Simulation summary

Formula	Space group	Theory	Result
SrMnO(BO₃)	Pnma	r2SCAN+U	rms displacement along one axis at 0 K (Sr) 0.040 Å; rms displacement along one axis at 0 K (Mn) 0.040 Å; rms displacement along one axis at 0 K (B) 0.053 Å; rms displacement along one axis at 0 K (O) 0.057 Å
TeSe₅	C2	r2SCAN+rVV10	rms displacement along one axis at 0 K (Te) 0.043 Å; rms displacement along one axis at 0 K (Se) 0.049 Å